- Zn-doped Σ5 (001) twist grain boundary of fcc Rh, replacing Rh, 1.38 solute atoms per nm²: DFT-r2SCAN nearest-neighbor Zn-Rh distance (shortest) 2.47 Å, q_Bader(Zn solute) 0.47 e, change in grain boundary normal expansion with respect to the clean boundary -0.01 Å